Computed values

Formula & Symmetry & System & Method & DOS within ~0.4 eV of E$_{F}$ [states/eV per atom] & Largest atomic spin magnetic moment [μB] & E$_{strained}$ − E$_{unstrained}$ [meV atom⁻¹] & Uniaxial stress σ (positive in tension) [GPa] \\
\hline
VAsCl & Amm2 & -2.4% uniaxial strain along [001], other dimensions held & PBE+D3(BJ) & 0.670 & 1.205 & 4.170 & -3.282 \\